Calculated properties

r2SCAN gives interstitial H near the interface of amorphous ZrO2 on amorphous SiO2 (1.3 Å into the amorphous SiO2 from interface 1, bonded to 1 O at charge +1, bonded to 1 Si at charge -1, Fermi level at the VBM of amorphous ZrO2, against H2 molecules) (remark: one site in one model; its depth differs with its charge; not checked against measurements) a formation energy for a defect charge of -1 of 3.39 eV. r²SCAN+rVV10//rev-vdW-DF2 gives CH3CNH adsorbed on the Rh (111) facet (remark: the same calculation in rev-vdW-DF2 missed its lab check; the slab's lower magnetic state isn't used) a ΔE_form with CH4, NH3 and H2 gases as the energy reference of 1.36 eV. RPBE//rev-vdW-DF2 gives BN adsorbed on Al/Rh-terminated RhAl(110) (remark: the same calculation in rev-vdW-DF2 missed its lab check) a ΔE_form with BH3, NH3 and H2 gases as the energy reference of 0.04 eV. HSE06 predicts that F_O in amorphous In-Zn oxide (In:Zn = 1:2) (O position with first-shell Zn at 1.95, 2.03 Å and In at 2.12, 2.51 Å in the undefected host, EF at the CB minimum, (1/2)F2 and (1/2)O2 as energy references) (remark: a learned potential made the glass; not checked against measurements; one site in one model) has an energy of formation for charge state +1 of -1.53 eV and an energy of formation for charge state -1 of 0.41 eV.